Simulation summary

r²SCAN+rVV10 predicts that O_Te in α-As2Te3 (C2/m) (on the 4i site with 3 As neighbours at a mean 2.82 Å) has a d_min(O–As), q = 0 of 1.71 Å, an off-centre displacement of the O atom at charge 0 of 0.83 Å, a d_min(O–As), q = -2 of 1.70 Å and an off-centre displacement of the O atom at charge -2 of 0.63 Å.
DFT (r2SCAN) predicts that an O atom (bonded to 1 In, 2 Ga and 1 Zn; 3.92 Å from the defect) at interstitial H (charge -1; as a hydroxyl; nearest metals Ga at 2.4 Å, In at 2.6 Å, In at 2.6 Å, Zn at 3.0 Å and Ga at 3.2 Å) in amorphous InGaZnO4 generated with a cooling rate of 270 K/ps (remark: such values missed their lab check; a learned potential made the glass; it may ionize in a larger cell; metals trap two of the electrons, and in HSE06 such forms are almost never as stable as charge +1; includes a lasting rearrangement of the glass) has a ¹⁷O C_Q of -2.60 MHz and a ηQ of 0.60.
RPBE//rev-vdW-DF2 predicts that the reaction Ru(C6H6)(chd)(g) + 1/3 O3(g) → Ru(s) + 2 C6H6(g) + H2O(g) (chd: 1,3-cyclohexadiene) (remark: this method missed its lab check, putting depositions too far uphill) has an electronic energy change of the reaction, ΔE of -4.19 eV, a thermodynamic driving force as ΔG of reaction at 200 °C, each gas at 1 bar of -5.40 eV, a thermodynamic driving force as ΔG of reaction at 300 °C, each gas at 1 bar of -5.64 eV and a thermodynamic driving force as ΔG of reaction at 400 °C, each gas at 1 bar of -5.88 eV.
PBE0-D3(BJ)//ωB97X-D3(BJ) gives the gas-phase reaction Al(CH3)3 + SiCl(OSiH3)3 → Al(CH3)2Cl + Si(CH3)(OSiH3)3 (second reactant: a molecular model of a chloride; surface modeled: silica) (remark: not checked against measurements) a molar reaction enthalpy ΔrH at T = 298 K of -83.0 kJ mol⁻¹.
transition-state theory on rev-vdW-DF2//r²SCAN+rVV10 gives the reaction O-H* + RuCp2 → O-Ru(C5H5)* + CpH (RuCp2 = bis(cyclopentadienyl)ruthenium) at a full inhibitor layer of (dimethylamino)trimethylsilane (bound by SiMe3(NMe2) + H* → SiC3H9* + C2H7N; 2.8 per nm²) on a-SiO2 with an OH site density of 4.1 sites/nm² (1.45 nm² cell, gas at 10 Pa) (remark: not checked against measurements; one patch of a glass that a learned potential made; the slab has a lower form; with estimated vibrations) an Arrhenius activation energy for reaction from the adsorbed state (250 °C) of 3.88 eV, a log10 of the first-order rate constant for reaction of the adsorbed species, in s⁻¹, at 250 °C of -25.8, a log10(k_rev/s⁻¹) at 250 °C of 4.5 and a decadic logarithm of the reaction probability per incident molecule at 250 °C of -38.9.
PBEsol on rescaled r²SCAN geometries (VASP) predicts that substitutional Se solute on the As site at a coherent (111) twin boundary in GaAs (gallium arsenide) (F-43m) (a rotation twin, charge +1, relative to its site in the bulk on the polar fault's lower-energy side) (remark: not checked against measurements; uncertain by about 0.005 eV from the potential step across the fault) has a segregation energy in a hexagonally stacked layer 1.2 Å from the fault centre towards the cation face of -0.026 eV and a segregation energy E_seg (negative if favorable) in locally cubic stacking, 2.1 Å from the fault center on the anion-face side of -0.007 eV.
B2GP-PLYP-D3(BJ)//ωB97X-D3(BJ) predicts that the gas-phase dissociative ionization e⁻ + GaF2Cl → GaFCl + F⁺ + 2 e⁻ (remark: not checked against measurements) has an Eth (thermochemical, 0 K) of 22.53 eV.
r²SCAN+rVV10 predicts that a surface Hf atom (bonded to 5 F and O, and to O of the adsorbate; 0.8 Å below the adsorbate-free surface's top heavy atom) beside intact adsorbed acetylacetone (enol) on fluorinated monoclinic HfO2(-111), with 18.3 F per nm² (coverage 0.76 per nm²) (remark: the surface is metastable, as it has a lower form; a bond of the surface opens) has a smallest bonded Hf–F distance of 1.96 Å, a maximum Hf–F bond length of 2.21 Å, a bond distance R(Hf–O) of 2.23 Å and a d(Hf–O_ads) of 1.98 Å.
ωB97M-V//ωB97X-D3(BJ) predicts that the gas-phase dissociative ionization e⁻ + SiMe(NH2) → SiMe + NH2⁺ + 2 e⁻ (remark: not checked against measurements) has an Eth (thermochemical, 0 K) of 15.69 eV.
DFT-PBEsol gives fcc Cu Σ5(210)[001] STGB (Bi on a host site at the boundary) (one Bi atom per 0.14 nm² of boundary, pulled along its normal at 0 K with the lateral lattice held, 30-site bicrystal 3.6 Å across at its narrowest with boundaries 12 Å apart, strain counted from the clean bicrystal's length, tension positive) (remark: not fully relaxed) a normal stress σn (ε = 21.75%) of 8.6 GPa, a normal stress σn (ε = 22.5%) of 8.5 GPa and a normal stress σn (ε = 24%) of 7.3 GPa.
B3LYP-D4/C-PCM with no outer waters gives the neutral complex [Co(C4H4O5)(H2O)3] in water (octahedral, quartet, ligand bound by 1 alcohol OH and 2 carboxyl O, protonated at coordinated alcohol O; ligand, in any protonation state: L-malate) a r(O–H) for the most positive H of 0.971 Å, a ZPVE of 422.2 kJ mol⁻¹ and a number of atoms coordinated to Co of 6.
ωB97X-D3(BJ) predicts that the pre-reaction complex of the gas-phase oxidative addition PtCl2(CO)2 + H2O → PtH(OH)Cl2(CO)2 (singlet) has an O–H distance (bond broken in the reaction) of 0.97 Å, a MBO of the O–H bond that breaks in the reaction of 0.97, a distance between the Pt and O atoms that become bonded in the reaction of 3.31 Å, a bond order (Mayer) of the Pt–O bond formed on going from reactants to products of 0.07, a distance between the Pt and H atoms that become bonded in the reaction of 3.07 Å and a bond order (Mayer) of the Pt–H bond formed on going from reactants to products of 0.00.
RPBE at r²SCAN's lattice predicts that C on Si's site next to Te on Si's site in diamond cubic Si (Fd-3m) (charge 0, C3v symmetry, local vibrational mode: the only one, 2-fold degenerate) has an ω_harm (64-site cell, 1 k-point) of 786 1/cm.
r²SCAN+rVV10 gives a single Cu adatom on two layers of pseudomorphic Ta on W(110) (remark: not checked against measurements; the added element's arrangement is assumed) a lowest hopping diffusion barrier of 0.304 eV.
DFT (LDA) gives polar orthorhombic (Pca21) HfO2 with Lu on 6.25% of the cation sites and Nb on 6.25% of the cation sites (stress-free, one quasi-random Hf28Lu2Nb2O64 cell) (remark: not checked against measurements) a lattice parameter a of 5.184 Å, a b of 4.981 Å and a unit-cell parameter c of 5.002 Å.
ωB97M-V//ωB97X-D3(BJ) gives gaseous InMe(tBu)⁻ (anion of: (tert-butyl)(methyl)indium) a ground-state spin multiplicity (2S + 1) of 1.
DFT (r2SCAN) gives Mg and Hf co-doped wurtzite Al0.75Sc0.25N (4.17% and 4.17% of cation sites, respectively) (stress-free, one quasi-random Al32Sc12Hf2Mg2N48 cell) (remark: the same calculation in HSE06 missed its lab check) a calculated E_gap (counting any defect levels) of 3.53 eV.
r²SCAN+rVV10 predicts that Ge-doped antipolar orthorhombic Pbca Hf0.25Zr0.75O2 with 6.25% of the cation sites occupied by Ge (stress-free, one quasi-random Zr23Hf7Ge2O64 cell) has a volume/cation of 33.11 Å^3.
r²SCAN + spin-orbit coupling predicts that CsCu4S3 (cesium copper sulfide) (P4/mmm) (r2SCAN structure) has a ballistic conductance per unit area across the (001) plane of 0.0593 ×10¹⁵ S/m², a ballistic conductance per unit area across the (100) plane of 0.306 ×10¹⁵ S/m², a ballistic conductance per unit area across the (110) plane of 0.283 ×10¹⁵ S/m², a ballistic conductance per unit area across the (101) plane of 0.286 ×10¹⁵ S/m² and a ballistic conductance per unit area across the (111) plane of 0.274 ×10¹⁵ S/m².
LAK gives F on O's site in a stack of amorphous SiO2 between Ru(0001) electrodes with 1.1 more O per nm² (4.6 Å from the electrode's outer plane at interface 1, in the amorphous SiO2, at a site bonded to 2 Si, 10.5×10¹³ per cm²) (remark: one site in one model) a q at EF of the electrode of 1 e, a defect-to-electrode electron transfer (Bader charge analysis) of 0.58 and a Bader effective charge of the F atom (negative = electrons gained) of -0.91 e.
r²SCAN-D4//ωB97X-D3(BJ) gives dissociative ionization of gaseous IrH(PF3)3 by electron impact to give IrH(PF3)2 + PF3⁺ + 2 e⁻ (remark: not checked against measurements) an Eth (thermochemical, 0 K) of 13.32 eV.
B2GP-PLYP-D3(BJ)//ωB97X-D3(BJ) gives the gas-phase dissociative ionization e⁻ + MoCl(OMe) → Mo(OMe) + Cl⁺ + 2 e⁻ (remark: not checked against measurements) an Eth (thermochemical, 0 K) of 17.25 eV.
r²SCAN+rVV10 predicts that the reaction Si-CH3 + HCl → Si-Cl + CH4 of one molecule with one Si-CH3 bond in organosilicate glass (SiCOH) with CH3/Si = 1 (Si22C22O33H66 model) (at one 1.84 Å bond picked as typical, with the attacked Si bonded to 3 O and 1 C, and the leaving C to 3 H and 1 Si at angles of 110°, 111° and 112° to the bond) (remark: the glass is a bond-switching model) has a ZPE correction to the energy of the reactant complex (relative to the isolated molecule and pristine glass) of 0.05 eV, a zero-point correction to ETS, with the free gas and the empty glass as reference of 0.08 eV and a reaction zero-point correction ΔZPE (vs. free gas and empty glass, by-product outgassed) of 0.07 eV.
B2GP-PLYP-D3(BJ)//ωB97X-D3(BJ) gives the splitting of a free CF2ClBr molecule into neutral CF2Br and Cl fragments (remark: not checked against measurements) a BDE(0 K) of 3.31 eV.
r²SCAN+rVV10//rev-vdW-DF2 predicts that CH3NH2* → CH2NH2* + H* on Ir(111) (remark: not checked against measurements) has a reaction energy for separately adsorbed reactants and products of -0.26 eV.
r²SCAN on r²SCAN+rVV10 geometries gives a surface Mo atom (bonded to 10 Mo, and to C of the adsorbate; level with the adsorbate-free surface's top heavy atom; one of 3 alike) beside reacted AlMe2(OiPr) (split into C4H10AlO (on Mo) and CH3 (on Mo)) on adsorbate-free Mo(110) (coverage 0.89 per nm²) (remark: other products may be lower) a Q_Bader of Mo (ground state) of 0.13 e, a Bader charge on Mo in the core-hole state, including the charge of the hole of -0.31 e and a spread of the Mo 3d5/2 initial-state shifts across like atoms (highest minus lowest) of 0.07 eV.
r²SCAN with HSE06 band edges predicts that Cl_i in wurtzite BeO (P63mc) (remark: a lower state may be missing; the guest may have taken a host atom's site) has a lower end of the stable charge-state range of -1 e.
DFT (r2SCAN) gives Na diffusing by the vacancy mechanism in MoSi2 (molybdenum silicide) (I4/mmm) (on Si's site, paired with a vacancy of Si) (remark: this method missed its lab check; may not be converged with the cell's size) an activation energy for diffusion with a frozen-in vacancy concentration of 1.06 eV.
hybrid DFT (HSE06) predicts that an O atom (bonded to 1 Al at 1.80 Å and 2 Hf at 2.10 to 2.13 Å; 2.5 Å into the amorphous HfO2 from the SiO2/HfO2 interface nearest the channel's lower face) in a stack of HfO2/SiO2/Si(001) stack with Al doping in the dielectric (remark: one small model of the interface) has a ground-state intrinsic atomic orbital charge q_IAO of O of -0.84 e.
HSE06 at r²SCAN's lattice predicts that H_i in Si2N2O (Cmc21) (charge -1, C1 symmetry, local vibrational mode: the highest of 2, mainly a stretch of Si-H) has a harmonic wavenumber ν̃ of 1996 1/cm.
CCSD(T)//ωB97X-D3(BJ) gives the reaction PH2(NH2)(g) + e⁻ → PH2⁻(g) + NH2(g) (remark: not checked against measurements) an Eth (thermochemical, 0 K) of 1.95 eV.
r²SCAN+rVV10//rev-vdW-DF2 predicts that Al/Co-terminated CoAl(110) with adsorbed PF2 (remark: the same calculation in rev-vdW-DF2 missed its lab check; the slab's lower magnetic state isn't used) has an E_form (ref. HF(g), PH3(g), H2(g)) of -3.22 eV.